Computed values

CsBeBr$_3$ in R3m, No. 160 | r²SCAN, static, by perturbation theory | static SHG coefficient d for parallel polarizations in the optimal direction 1.19 pm/V | static powder SHG coefficient 0.80 pm/V